| Compound | Symmetry | System | Functional | Remark | Result |
|---|---|---|---|---|---|
| amorphous In-Ga-Zn oxide (In:Ga:Zn = 3:2:1) | - | O atom (bonded to 1 In and 2 Ga; 2.73 Å from the defect) at an O vacancy (charge +2; the missing O was bonded to 2 In, 1 Ga and 1 Zn; nearest metals In at 2.5 Å, Zn at 2.5 Å, In at 2.6 Å, Ga at 3.1 Å and Ga at 3.1 Å) | LAK on r²SCAN geometries | such values missed their lab check; a learned potential made the glass | ¹⁷O C_Q 3.79 MHz |
| SiO₂ on (001)-oriented Si with 1.5% compressive biaxial strain applied | - | Si atom (bonded to 1 H at 1.47 Å, 1 O at 1.65 Å and 2 Si at 2.28 to 2.31 Å; bonded to the added O; 1.2 Å into the Si from the interface) at interstitial O (charge 0; 0.1 Å into the Si from the interface) in a stack | HSE06 | one small model of the interface | silicon partial atomic charge (IAO scheme, ground state) 0.71 e |
| Si-O bond cleavage in the Si(OH)₃-OC(O)CH₃ cluster model of deposited SiO₂ by the OH⁻ anion in aqueous solution | - | 1 M etchant, 3 more waters treated explicitly, associative channel | ωB97M-V/C-PCM//B3LYP-D4 | this method missed its lab check | Gibbs free energy of association of the separated reactants into the reactant complex at 25 °C -27.2 kJ mol⁻¹; Gibbs activation energy ΔG‡ of TS1 measured from the separate reactants (2 H transfers with formation of the Si-O bond, 25 °C) 24.1 kJ mol⁻¹; ΔG(INT) vs. separated reactants (adduct, 25 °C) -34.7 kJ mol⁻¹; Gibbs free energy of TS2 (Si–O bond cleavage) relative to the separated reactants at 25 °C -29.1 kJ mol⁻¹; product-complex free energy at 25 °C, referenced to the free reactants -73.4 kJ mol⁻¹ |
| hydroxylated anatase TiO₂ (001) facet with 4.7 singly coordinated OH groups per nm² | - | C atom (in C11H19O2Ti; bonded to 3 H and C; 4.4 Å above the adsorbate-free surface's top heavy atom; one of 3 alike) of the adsorbed product of the step O-Ti(C5Me5)(OMe)2* + H2O → O-Ti(C5Me5)(OH)(OMe)* + MeOH (earlier: Ti(C5Me5)(OMe)3 binds at O-H and loses OMe as MeOH), 0.78 nm⁻² coverage | PBEsol ΔSCF on r²SCAN+rVV10 geometries | its lab check passed, but had no case like this; the real surface's full reconstruction is left out; the product may have lower forms | C 1s BE (vs. E_vac of the adsorbate-free surface, one-point calibration to experiment) 291.16 eV |
| (100) silicon with a 2×1 dimer reconstruction and every dimer atom singly F-terminated | - | etch step (*Si)2(*SiF)Si• + SF4(g) → (*Si)2(*SiF)SiF + SF3(g) (the dangling bond taking F from SF4), 1.18 nm² surface cell | HSE06-D3(BJ)//r²SCAN+rVV10 with a ωB97M-V cluster correction | r2SCAN+rVV10 missed its lab check on barriers; semilocal DFT tends to lower or remove radicals' barriers | E(TS) − E(adsorbed reactants) 0.25 eV; ETS (relative to separated reactants) 0.13 eV; Ea,rev (from an intermediate) 2.11 eV |
| amorphous oxide of In and Ga in the atomic ratio 1:1 | - | Ga atom (bonded to 4 O; 3.72 Å from the defect) at an O vacancy holding two H (charge 0; as two H on metals; the missing O was bonded to 2 In and 1 Ga; nearest metals Ga at 1.7 Å, In at 2.2 Å, In at 2.2 Å, In at 3.6 Å and Ga at 3.7 Å) | r²SCAN | not checked against measurements; a learned potential made the glass; with the core hole its sign may differ | initial-state Ga 1s core-level shift (CLS) from the mean Ga binding energy in the defect-free film -0.07 eV; Ga 1s BE shift (initial state only, same atom, defective minus pristine) 0.01 eV |
| the aqueous cleavage of the In-P bond of In(OH)2(H2O)-PH2 (a cluster model of InP) by OH⁻ | - | no further explicit waters, etchant at 1 mol/L, hydrolysis | LC-ωPBE-D3(BJ)/SMD//B3LYP-D4 | this method missed its lab check; includes the metal's uptake of water; the metal may hold too few waters; with so few waters the separated reactants lie too high, so the etchant seems too reactive | Gibbs free energy of association of the separated reactants into the reactant complex at 25 °C -74.6 kJ mol⁻¹; relative Gibbs free energy of TS1 (In-O bond making, In-P bond breaking, 25 °C, separated reactants = 0) 31.1 kJ mol⁻¹; G(INT) − G(separated reactants), bond broken, no new non-aqua group on the metal, 25 °C 22.6 kJ mol⁻¹; product-complex free energy at 25 °C, referenced to the free reactants -50.7 kJ mol⁻¹ |
| reaction cyclo[C(CH3)N(CH3)SiHN(CH3)]* → SiHN(C(CH3)(NCH3))(CH3)* on Ni/Si-terminated NiSi(010) (axes b < a < c) | - | - | RPBE//rev-vdW-DF2 | not checked against measurements | energy of reaction with all species adsorbed separately -0.14 eV |
| m-hafnium dioxide | - | Ca_{Hf}-S_{O} pair, charge -1, spin 1/2, on the O site with 3 Hf at a mean 2.08 Å, about C1 symmetry, nucleus: Ca with 6 O at 2.19 to 2.40 Å and 1 S at 2.90 Å, part of the defect, 2.9 Å from the atom with the most spin | DD-PBE0 on HSE06 geometries | this charge is never the stable one | CQ(⁴³Ca) -3.46 MHz; spin density integrated over the atom's Voronoi cell 0.018 electrons |
| amorphous SiO₂ surface at a coverage of 4.1 OH per nm² | - | surface O atom (bonded to Si, and to Al of the adsorbate; 0.1 Å above the adsorbate-free surface's top heavy atom) beside the adsorbed product of the step O-H* + AlMe2(OiPr) → O-AlMe(OiPr)* + CH4, 0.69 nm⁻² coverage | r²SCAN on r²SCAN+rVV10 geometries | one small patch, and a learned potential made the glass; the surface is metastable, as it has a lower form; the product may have lower forms | ground-state Bader charge of O -1.61 e; final-state Bader charge of O, including the core-hole charge -0.88 e |
| distorted cubic TaN(100) without adsorbates | - | Zn atom (bonded to 2 C, and to N and 2 Ta of the surface) of intact adsorbed ZnEt2, 0.65 nm⁻² coverage | r²SCAN+rVV10 | the thin slab distorts; the surface is metastable, as it has a lower form | d_min(Zn–C) 1.98 angstrom; maximum Zn–C bond length 1.99 angstrom; interatomic distance of the Zn-N bond (adsorbate to substrate) 2.07 angstrom; interatomic distance of the Zn-Ta bond (adsorbate to substrate) 2.80 angstrom; height along the surface normal, measured from the adsorbate-free slab's topmost heavy atom 1.7 angstrom |
| Si₀.₅Ge₀.₅(100)-p(2×2) (clean, asymmetric-dimer model) | - | C atom (bonded to 3 H and N; one of 2 alike) of intact adsorbed SiMe3(NMe2), 0.82 nm⁻² coverage | HSE06 ΔSCF on r²SCAN+rVV10 geometries | its lab check passed, but had no case like this; one random arrangement of the alloy | C 1s BE (vs. E_vac of the adsorbate-free surface, one-point calibration to experiment) 291.03 eV |
| amorphous Ga-Zn oxide (Ga:Zn = 2:1) | - | Ga atom (bonded to 4 O; 3.29 Å from the defect) at an O vacancy (charge 0; the missing O was bonded to 2 Ga and 1 Zn; nearest metals Ga at 1.5 Å, Ga at 1.5 Å, Zn at 2.3 Å, Ga at 2.9 Å and Ga at 3.3 Å) | HSE06 on r²SCAN geometries | such values missed their lab check; a learned potential made the glass | quadrupole interaction constant C_Q of the ⁷¹Ga nucleus -15.4 MHz |
| gaseous MgPh2 | - | name: diphenylmagnesium | binary-encounter-Bethe (BEB) theory on Hartree-Fock orbitals with an ωB97M-V threshold | not checked against measurements | total electron impact ionisation cross-section at 10 eV 1.20 Å²; total electron impact ionisation cross-section at 12 eV 3.26 Å²; total electron impact ionisation cross-section at 15 eV 6.60 Å²; total electron impact ionisation cross-section at 20 eV 12.6 Å²; total electron impact ionisation cross-section at 30 eV 21.1 Å²; total electron impact ionisation cross-section at 50 eV 27.9 Å² |
| the gas-phase addition RuO4 + SiCl(CH3)3 → RuO3(Si(CH3)3(O))Cl | - | - | ωB97M-V//ωB97X-D3(BJ) | not checked against measurements | enthalpy barrier at 298 K with respect to the free reactants on the singlet potential energy surface 140.8 kJ mol⁻¹ |
| Ru(0001) with a quarter monolayer of atomic oxygen adsorbed at hcp hollows in a (2×2) arrangement | - | surface Ru atom (bonded to H and 9 Ru; 1.2 Å below the adsorbate-free surface's top heavy atom; one of 2 alike) beside intact adsorbed ZnEt2, 0.57 nm⁻² coverage | r²SCAN+rVV10 | at best metastable, as a reacted form is lower | bonded Ru–H distance 1.98 angstrom; length of the shortest ruthenium–ruthenium bond 2.57 angstrom; d_max(Ru–Ru) 2.71 angstrom |
| subsurface interstitial H under the W(100) surface | - | 1.2 H atoms/nm², most stable site 2.15 to 4.3 Å deep | RPBE on rescaled rev-vdW-DF2 geometries | - | E_abs(H) vs. ½ H₂(g) (exothermic if < 0) 0.95 eV |
| 8-formula-unit perovskite BaTiO₃ supercell with 1 K for Ba and 1 Ta for Ti | - | one fully relaxed SQS supercell, Cm symmetry, apc ≤ bpc ≤ cpc | PBEsol | not checked against measurements; includes local shifts around the defects | average a-axis polar displacement of titanium atoms 0.095 angstrom; mean Ti polar displacement ⟨ub⟩ 0.095 angstrom; mean polar off-centring of titanium along the c axis 0.105 angstrom |
| a shorted capacitor of polar (Pca21) Hf0.5Zr0.5O2 (001) on Ti-ended TiN(111) and under Mo(110) | - | 8 cation planes thick, ordered alloy, rock-salt TiN and bcc Mo strained to fit the film, abrupt single-domain model, polarization counted from cubic fluorite, polarized toward the top interface | RPBE on r²SCAN+rVV10 geometries | the same calculation in HSE06 missed its lab check | EC − EF at the interface that the polarisation points away from 0.88 eV; electron barrier height for polarization directed toward the interface 1.47 eV; Schottky barrier for holes ΦBp (P away from the contact) 3.28 eV; hole injection barrier at the electrode to which the polarization points 2.69 eV |
| amorphous oxide of Ga and Zn in the atomic ratio 1:5 | - | O atom (bonded to 1 Ga and 3 Zn; 2.55 Å from the defect) (the lower in shift of 2 such) at an O vacancy with one H 2.4 Å away (charge -1; as H on metal; the missing O was bonded to 4 Zn; the metals nearest to the vacant site are Zn at 1.6 Å, Zn at 1.6 Å, Zn at 1.8 Å, Zn at 2.3 Å and Zn at 3.2 Å) | r²SCAN | not checked against measurements; a learned potential made the glass; the structure isn't a minimum in HSE06; it may ionize in a larger cell; metals trap two of the electrons, and in HSE06 such forms are almost never as stable as charge +1; without the cell's charged background, about 0.2 eV higher per unit of positive charge; with the core hole its sign may differ | initial-state O 1s core-level shift (CLS) from the mean O binding energy in the defect-free film -0.18 eV; O 1s BE shift (initial state only, same atom, defective minus pristine) -0.14 eV |
| amorphous oxide of In and Zn in the atomic ratio 2:1 | - | O atom (bonded to 3 In and 1 Zn at 2.11 to 2.26 Å), quenched sample no. 7, free of defects | r²SCAN | such values missed their lab check; a learned potential made the glass | ¹⁷O C_Q 2.63 MHz; EFG tensor asymmetry 0.48 |
| an extra Ti atom in amorphous HfAl2O5 | - | charge +2, Fermi level at mid-gap, mean over cells' lowest sites | HSE06 on r²SCAN geometries | not checked against measurements; a learned potential made the glass; the glass settled further in some cells | E_sol (ref. free Ti atom) -6.19 eV |
| amorphous oxide of Ga and Zn in the atomic ratio 5:1 | - | Ga atom (bonded to 6 O; 2.85 Å from the defect) at interstitial H (charge -1; as a hydroxyl; nearest metals Ga at 2.4 Å, Ga at 2.5 Å, Ga at 2.8 Å, Ga at 3.0 Å and Ga at 3.2 Å) | r²SCAN | not checked against measurements; a learned potential made the glass; metals trap two of the electrons; includes a lasting rearrangement of the glass; without the cell's charged background, about 0.2 eV higher per unit of positive charge; with the core hole its sign may differ | initial-state Ga 1s core-level shift (CLS) from the mean Ga binding energy in the defect-free film -0.76 eV; Ga 1s BE shift (initial state only, same atom, defective minus pristine) -0.17 eV |
| amorphous ZrF₄ | - | reaction ZrBr2* + F* + HBr(g) → ZrBr3* + HF(g) at a top Zr atom (originally bonded to 6 F), 1.39 nm² surface cell | HSE06-D3(BJ)//r²SCAN+rVV10 | not checked against measurements; a state may be metastable; one site of one small amorphous model | energy change on ligand uptake 0.66 eV |
| monoclinic gallia | - | Li_{Ga}-Sn_{Ga} pair, minimum-energy configuration at every charge state | DD-r²SCAN | its two charges lie on unlike sites or axes; not checked against measurements | (+/0) defect level above the top of the valence band 1.74 eV; d(ET − EV)/dp, +1/0 level -1 meV/GPa; pressure coefficient of the depth of the (+1/0) charge transition level below the conduction band edge 46 meV/GPa |
| amorphous In₂O₃ | - | In atom (neighbours O at 2.10, 2.19, 2.20 and 2.39 Å; H at 1.75 Å; nearest metal In at 3.41 Å; 1.75 Å from the defect) at an O vacancy with one H 2.8 Å away (charge -1; as H on metal; the missing O was bonded to 4 In; the metals nearest to the vacant site are In at 1.8 Å, In at 2.1 Å, In at 2.1 Å, In at 2.6 Å and In at 3.7 Å) | LAK on r²SCAN geometries | such values missed their lab check, which had only other elements; a learned potential made the glass; it may ionize in a larger cell; metals trap two of the electrons, and in HSE06 such forms are almost never as stable as charge +1; the sign means little, as η is near 1 | ¹¹⁵In quadrupole coupling C_Q (eQV_zz/h) -437 MHz; EFG tensor asymmetry 0.91 |
| O vacancy with 2 N in place of 2 O beside it near the interface of amorphous Al₂O₃ on amorphous InGaZnO₄ | - | within non-crystalline InGaZnO₄, 0.2 Å from interface no. 1 | TASK | one site in one model; a metastable level in HSE06; involves a charge at which two N have bonded as N2 or its anion; the defect moves or rebonds away from this site; includes a wider rearrangement of the stack; an unsure charge correction; the same calculation in HSE06 missed its lab check | +3/+2 CTL referenced to the VBM of amorphous InGaZnO₄ 2.25 eV; +2/+1 CTL referenced to the VBM of amorphous InGaZnO₄ 2.40 eV |
| RhSi (rhodium silicide) | P2₁3 | B20 structure, relaxed tension in the [110] direction | r²SCAN | - | lateral strain ε_lat normal to the plane containing the load axis and [001] at 1% longitudinal tensile strain -0.3 %; lateral strain ε_lat normal to the plane containing the load axis and [001] at 2.5% longitudinal tensile strain -0.6 %; lateral strain ε_lat normal to the plane containing the load axis and [001] at 5% longitudinal tensile strain -1.2 %; lateral strain ε_lat normal to the plane containing the load axis and [001] at 7.5% longitudinal tensile strain -1.7 %; lateral strain ε_lat normal to the plane containing the load axis and [001] at 10% longitudinal tensile strain -2.3 %; lateral strain ε_lat normal to the plane containing the load axis and [001] at 10.8% longitudinal tensile strain -2.5 % |
| interstitial H atom close to the interface of amorphous HfO₂ with single-layer WS₂ | - | interface 1, depth 4.3 Å into a-HfO₂, CN(Hf) = 1 and CN(O) = 1 for charge +1, CN(Hf) = 2 for charge -1 | r²SCAN+rVV10 | one site in one model; its depth differs with its charge; the same calculation in HSE06 missed its lab check | U_eff = E(q+1) + E(q−1) − 2E(q) at q = 0 -3.59 eV |
| gaseous Ru(NH2)(hfac)(CO)2⁺ | - | doublet, cation of: amidodicarbonyl(hexafluoroacetylacetonato)ruthenium | ωB97X-D3(BJ) | - | zero-point vibrational energy 3.057 eV |
| pristine hexagonal La₂O₃(0001) | - | N atom (bonded to 2 C and Si, and to La of the surface; one of 2 alike) of intact adsorbed SiMe2(NMe2)2, 0.83 nm⁻² coverage | PBEsol ΔSCF on r²SCAN+rVV10 geometries | not checked against measurements; a little less sure, as it converged slowly | N 1s core-electron binding energy shift (ΔCEBE) from N with 2 C and one Si as bonded neighbors in an isolated Me2Si(NMe2)2 molecule -1.60 eV |
| MgO | Fm-3m | B on Mg's site next to Na on Mg's site, charge -1, spin 1/2, about Cs symmetry, nucleus: O with 5 Mg at 1.95 to 2.05 Å, 2.75 Å from the atom with the most spin, mean of 2 alike | r²SCAN on HSE06 geometries | in a test radical the isotropic part was over 25% off the all-electron value | ¹⁷O isotropic hyperfine coupling constant -47.4 MHz; ¹⁷O anisotropic hfi parameter (A∥ − a)/2 -4.86 MHz |